First-principles data

Ni/Si-terminated NiSi(111) with adsorbed CH3NH2 by rev-vdW-DF2 → nearest-neighbour N_ads–Si_surf distance 1.96 Å, intramolecular C–H bond length of the adsorbed species 1.10 Å, intramolecular C–N bond length of the adsorbed species 1.49 Å, intramolecular N–H bond length of the adsorbed species 1.03 Å
N2H4 adsorbed on bare CoSi2(111), ending in a Si-Co-Si trilayer, coverage 0.91 per nm², intact by vdW-DF2 → shortest interfacial N-Si bond, adsorbate N to substrate Si 2.04 Å
SiFN(CH3)2 adsorbed on Si-terminated hexagonal MoSi2(10-11) by rev-vdW-DF2 → nearest-neighbour N_ads–Si_surf distance 1.95 Å, nearest-neighbour Si_ads–Mo_surf distance 2.59 Å, shortest Si(adsorbate)–Si(surface) bond length 2.62 Å, intramolecular C–N bond length of the adsorbed species 1.49 Å, intramolecular N–Si bond length of the adsorbed species 1.96 Å, intramolecular Si–F bond length of the adsorbed species 1.64 Å
HNMe2 adsorbed on α-cristobalite SiO2(101) with 4.9 F per nm², adsorbed as the whole molecule, 0.61 per square nanometre by r²SCAN+rVV10 → shortest interfacial N-Si bond, adsorbate N to substrate Si 2.07 Å, largest change in C-N bond length on adsorption 0.029 Å, largest change in C-H bond length on adsorption -0.012 Å
SiCl2N(C(CH3)(NCH(CH3)2))(CH(CH3)2) adsorbed on the Si-terminated NiSi2(111) surface by rev-vdW-DF2 → nearest-neighbour N_ads–Si_surf distance 2.01 Å, shortest Si(adsorbate)–Si(surface) bond length 2.32 Å, longest C–C bond in the adsorbed species 1.54 Å, longest C–N bond in the adsorbed species 1.52 Å, intramolecular N–Si bond length of the adsorbed species 1.79 Å, longest Si–Cl bond in the adsorbed species 2.10 Å